## neutral Cr atom interacting with a neutral Sn atom in vacuum, lowest state identified, spin-unrestricted SCF
scalar-relativistic Hartree-Fock results
remark: unlike r2SCAN's
N↑ − N↓ at 0.5 Å separation: 2
N↑ − N↓ at 1 Å separation: 4
N↑ − N↓ at 1.1 Å separation: 6
N↑ − N↓ at 1.2 Å separation: 6
N↑ − N↓ at 2 Å separation: 8
N↑ − N↓ at 2.2 Å separation: 8